DFT results

- (100)-oriented BeCdSe₂ surface (space group Pna2₁, No. 33), slab thickness = 6.7 Å: HISS electron affinity 3.4 eV